Simulation summary

Task: estimate the r²SCAN+rVV10 result for IrO(NO3)2 [No. 15].
Answer: ΔH_f -0.38 eV/atom

Q: What does r²SCAN+rVV10 give for ThTe2I2 [No. 12]?
A: The B_0 is 17 GPa.

Q: What does r²SCAN+rVV10 give for MoP2 [No. 58]?
A: The magnetic moment per atom is 0.00 μ_B/atom.

Task: estimate the DFT (r2SCAN) result for Sr2LaScO5 [No. 12].
Answer: ΔH_f -3.39 eV/atom

Task: estimate the DFT (r2SCAN) result for Hf2Ta4VW6 [Cm].
Answer: B_0 232 GPa

Task: estimate the the learned potential PET-MAD, at its own relaxed structure and not DFT's result for Cu2Ga2O5 [No. 194].
Answer: MLIP-relaxed volume 10.75 Å^3/atom, MLIP formation energy (MLIP-relaxed structures) -1.289 eV/atom and formation energy with respect to competing phases, with relaxations and energies from the same ML interatomic potential 192 meV per atom

Q: What does DFT (r2SCAN) give for SrNbVO6 [P-1]?
A: The volume per atom is 14.0 Å^3/atom.

Q: What does r²SCAN+rVV10 give for Sn2O [No. 5]?
A: The theoretical density is 5.99 g/cm³, the energy relative to competing phases is 38 meV per atom, the cohesive energy (E_coh) is 4.20 eV/atom and the density of states at the Fermi energy is 0.01 per eV per atom.

Q: What does DFT-PBEsol give for fluorite-type CoSi2 [No. 225]?
A: The ΔH_f is -0.58 eV/atom.
Experiment gives it a formation enthalpy of -0.356 eV/atom (298 K).

Task: estimate the r²SCAN+U+rVV10 result for CoSbO2(PO4) [No. 14] (remark: the magnetic order is undecided).
Answer: magnetic moment per atom 0.00 μ_B/atom

Task: estimate the r²SCAN+DMFT at 600 K with a fixed double counting result for Ti2CrMn2C2 [No. 139] (double counting: fixed, bands: r2scan, kelvin: 600).
Answer: magnetic-ion PDOS normalized to the total DOS at the poorer DMFT gap edge (0 when the gap is absent or determined by a wide band) 0.00 %

Q: What does r²SCAN, harmonic give for NaNbN2 [R-3m]?
A: The r2SCAN wavenumber of the lowest Γ-point optical phonon (negative when imaginary) is -140 cm-1, the maximum Γ-point phonon frequency ω_max (r²SCAN, no non-analytic term correction) is 661 cm-1, the lowest wavenumber of the cell-doubling phonons calculated with r2SCAN (negative if imaginary) is -155 cm-1, the r2SCAN most negative phonon frequency (0 if no imaginary modes) is -155 cm-1 and the r²SCAN maximum phonon frequency ω_max is 691 cm-1.

Q: What does PET-OMat, harmonic, on a structure that the potential relaxed and DFT didn't give for AcSbS3 [P21/c]?
A: The lowest Γ-point optical phonon frequency from a machine-learned potential (negative if imaginary) is 37 cm-1, the MLIP highest zone-center phonon frequency without the non-analytical correction is 337 cm-1, the lowest phonon frequency at cell-doubling wavevectors from a machine-learning potential (negative if imaginary) is 19 cm-1, the MLIP minimum phonon frequency ω_min (negative if imaginary, otherwise 0) is 0 cm-1, the maximum phonon frequency (machine-learning potential) is 348 cm-1 and the mean phonon frequency ⟨ω⟩ (MLIP) is 160 cm-1.

Q: What does r²SCAN+rVV10 give for In2GeSe2 [No. 160]?
A: The volume per atom is 28.1 Å^3/atom.

Q: What does hybrid DFT (HSE06) give for PtO(OH)2 [No. 19]?
A: The theoretical E_g (direct) is 0.25 eV.

Task: estimate the r²SCAN+rVV10 result for Ag4P3 [No. 12] (spin-unpolarized).
Answer: ΔH_f 0.01 eV/atom

Task: estimate the r²SCAN+rVV10 result for Bi2PdHfSe6 [No. 164].
Answer: theoretical density 7.57 g/cm³, energy relative to competing phases 99 meV per atom and cohesive energy (E_coh) 3.90 eV/atom

Q: What does vdW-DF-cx give for CoRhBi [No. 119]?
A: The ΔH_f is 0.40 eV/atom.

Task: estimate the r²SCAN+rVV10 result for Ca5P3 [No. 12].
Answer: ΔH_f -1.28 eV/atom

Task: estimate the DFT (r2SCAN) result for SnSi5 [No. 10].
Answer: magnetic moment per atom 0.00 μ_B/atom

Q: What does r²SCAN+U give for TiVO4 [Amm2] (remark: the magnetic order is undecided)?
A: The maximum magnetic moment on an individual atom is 0.79 μ_B, the μ_0M_s is 0.19 T and the energy change from FM to the most stable non-FM ordering is 1 meV per magnetic atom.

Q: What does G0W0 from r²SCAN, before the exciton give for CsIBr2 [No. 62]?
A: The one-shot GW bandgap before subtracting the exciton binding energy is 4.29 eV.

Q: What does DFT (r2SCAN) give for Sr7Sc2Ti4V2Sb2O17 [No. 139]?
A: The volume per atom is 14.3 Å^3/atom.

Q: What does r²SCAN+rVV10 give for Ba5Bi3 [No. 193] (remark: the magnetic order is undecided)?
A: The maximum magnetic moment on an individual atom is 0.06 μ_B and the μ_0M_s is 0.03 T.